isolated neutral Os–Hg atom pair, lowest-energy electronic solution found, vs. two non-interacting atoms; scalar-relativistic MP2 (remark: not checked against measurements); interaction energy (0.45 Å apart) 7973.8 eV; interaction energy (1 Å apart) 342.1 eV; interaction energy (1.1 Å apart) 216.2 eV
monoclinic HfO2 in P21/c, Mg on Hf's site next to W on Hf's site, charge -2, spin 1, about C1 symmetry, nucleus: Mg with 6 O at 2.03 to 2.25 Å, part of the defect, 3.16 Å from the atom with the most spin; DD-PBE0 on HSE06 geometries (remark: the isotropic part lacks core polarization); isotropic ²⁵Mg hyperfine coupling a -0.95 MHz; axial ²⁵Mg hyperfine coupling b (A∥ = a + 2b) -0.14 MHz
unpassivated surface of amorphous InGaZnO4, etch step COF2(g) → COF (on 1 Ga and 1 O) + F (on 2 Zn), with the surface's O-Ga and In-O formed (COF2 breaking its C-F bond), 1.16 nm² surface cell; r2SCAN+rVV10 (remark: one patch of a glass that a learned potential made; the saddle covers only a later part of the step); zero-point correction to the transition-state energy (relative to the separated reactants) 0.06 eV
fluorinated ZnO(10-10) (wurtzite) with F at 11.9 per nm², B atom (in B2H6; bonded to 3 H, and to O of the surface) of reacted B2H6 (rearranged), coverage 0.75 × 10¹⁴ cm⁻²; r2SCAN ΔSCF on r2SCAN+rVV10 geometries (remark: not checked against measurements; the surface is metastable, as it has a lower form; other products may be lower); core-level B 1s binding-energy shift (relative to B bonded to 4 H and B in gaseous B2H6) -0.14 eV; initial-state part of the B 1s shift (relative to B bonded to 4 H and B in gaseous B2H6) 1.82 eV; final-state (screening) part of the B 1s shift (relative to B bonded to 4 H and B in gaseous B2H6) -1.96 eV
amorphous oxide with a metal composition of In:Ga:Zn = 2:1:2, H atom (neighbours Zn at 1.84 Å (which has 3 O), In at 1.89 Å (4 O); nearest O at 2.88 and 2.92 Å) at an O vacancy holding two H (charge +2; as one H on metal and a hydroxyl; the missing O was bonded to 3 In and 1 Zn; nearest metals Zn at 1.9 Å, In at 2.1 Å, In at 2.2 Å, Ga at 3.7 Å and In at 3.8 Å); DFT-r2SCAN (remark: such values missed their lab check, which had only other elements; a learned potential made the glass); quadrupole coupling C_Q of ²H 0.051 MHz; field-gradient asymmetry η 0.28
TiN(001)–monoclinic HfO2(010)–TiN(001) sandwich structure, Si on Ti's site (0.5 Å outside the electrode's outer plane; nearest its centre are Si at 0.0 Å, O at 1.7 Å and N at 1.8 Å) in a stack; PBEsol on r2SCAN geometries (remark: atoms' shifts narrowly missed their lab check; one small model of the interface; the stack has a lower, rebuilt form); initial-state O 1s binding-energy shift caused by the defect (one atom 1.7 Å from the defect's centre) 0.51 eV; initial-state N 1s binding-energy shift caused by the defect (mean over 2 atoms 1.8 Å from the defect's centre) -0.21 eV; initial-state N 1s binding-energy shift caused by the defect (one atom 1.9 Å from the defect's centre) -0.06 eV; initial-state N 1s binding-energy shift caused by the defect (one atom 2.6 Å from the defect's centre) -0.37 eV; initial-state N 1s binding-energy shift caused by the defect (one atom 2.7 Å from the defect's centre) -0.42 eV; initial-state Ti 2p binding-energy shift caused by the defect (one atom 2.8 Å from the defect's centre) -0.06 eV
amorphous oxide with a metal composition of In:Ga:Zn = 1:4:1, 48 Ga atoms, non-defective cell, melt-quench realization 4; DFT-r2SCAN (remark: such values missed their lab check; a learned potential made the glass); mean size of the quadrupole coupling C_Q of ⁷¹Ga (over all) 15.8 MHz; mean size of the quadrupole coupling C_Q of ⁷¹Ga (over the 27 bonded to 4 O) 16.4 MHz; mean size of the quadrupole coupling C_Q of ⁷¹Ga (over the 19 bonded to 5 O) 15.0 MHz
amorphous gallium zinc oxide with an atomic Ga:Zn ratio of 1:2, Zn atom (bonded to 4 O; 2.59 Å from the defect) at interstitial H (charge -1; as a hydroxyl; nearest metals Ga at 2.5 Å, Zn at 2.6 Å, Ga at 2.7 Å, Zn at 2.7 Å and Zn at 2.7 Å); DFT-r2SCAN (remark: not checked against measurements; a learned potential made the glass; metals trap two of the electrons, and in HSE06 such forms are almost never as stable as charge +1; without the cell's charged background, about 0.2 eV higher per unit of positive charge; with the core hole its sign may differ); initial-state Zn 1s binding-energy shift (relative to its element's mean in the defect-free film) -0.50 eV; initial-state Zn 1s binding-energy shift (relative to the same atom without the defect) -0.05 eV
α-quartz SiO2(0001) with 9.7 OH per nm², all in geminal Si(OH)2 pairs, etch step (*O)2Si(OH)2 + HF(g) + NH3(g) → (*O)2SiF(OH) + H2O(g) + NH3(g) (HF replacing OH, with NH3 as the proton's relay), 1.44 nm² surface cell; RPBE//r2SCAN+rVV10 (remark: not checked against measurements); reaction energy (from the separated reactants to the separated products) -0.20 eV; reaction energy (from the separated reactants to the adsorbed products, before desorption) -0.30 eV; desorption energy of both gaseous products 0.10 eV
Pca2₁ Hf0.5Zr0.5O2 with Ga on 6.25% and P on 6.25% of the cation sites, fully relaxed, one Hf14Zr14Ga2P2O64 special quasirandom structure (SQS), single-domain, x_1 along the long axis and x_3 along P, with P referenced to fluorite; DFT-r2SCAN (remark: not checked against measurements); piezoelectric constant e31 -2.75 C/m²; piezoelectric constant e32 -2.15 C/m²; piezoelectric constant e15 -0.40 C/m²; piezoelectric constant e24 0.44 C/m²
Ni4 cluster on Ir(111), unreacted with the surface; RPBE (remark: the same calculation in r2SCAN+rVV10 missed its lab check); energy of the heaped or upright form less the flat-lying form 0.67 eV
zircon-type ZrSiO4, V_O-Al_Si associate, charge 0, spin 1/2, about Cs symmetry, nucleus: Zr with 7 O at 2.09 to 2.23 Å, 3.07 Å from the atom with the most spin; DFT-HSE06 (remark: the isotropic part is numerically unsure by about 3 MHz; the isotropic part lacks core polarization); isotropic ⁹¹Zr hyperfine coupling a -2.74 MHz
surface reaction HCHO_ads → HCO_ads + H_ads on Mo(110) with 8.9 × 10¹⁴ cm⁻² of preadsorbed Cl, surface cell area 1.12 nm²; harmonic transition-state theory on RPBE//rev-vdW-DF2 (remark: the layer rearranges into a higher form than its reference, and a lower one may exist); log10 of the backward rate constant in s⁻¹ (300 °C, per site at unit coverages) 7.5
hexagonal Hf in P63/mmc, No. 194, Re solute atom at an Hf lattice site near the I2 SF on (0001); DFT-r2SCAN; distance from Re to its nearest atom (on the site nearest the fault plane) 3.006 Å; distance from Re to its nearest atom (far from the fault) 2.752 Å; relaxation volume (far from the fault) -8.0 Å³
transition state of the gas-phase protolysis Ti(NH2)CpCl2 + NH3 → Ti(NH2)2CpCl + HCl, S = 0 pathway, step 2 of 2; ωB97X-D3(BJ); H-Cl distance (bond that the reaction forms) 1.30 Å; H-Cl Mayer bond order (bond that the reaction forms) 0.92
CH3N_ad → CH2N_ad + H_ad on the (010) facet of ScSi terminated by both Sc and Si (axis lengths c < a < b); rev-vdW-DF2; C-H distance in the transition state (breaking bond) 1.69 Å; magnitude of the transition state's imaginary frequency (rigid slab) 756 cm-1; net Bader charge on the adsorbate in the transition state -1.31 e; zero-point correction to the forward barrier -0.20 eV